Calculated properties

Task: estimate the r²SCAN result for La2RhAgIn (P21/m).
Answer: volume 26.2 Å3/atom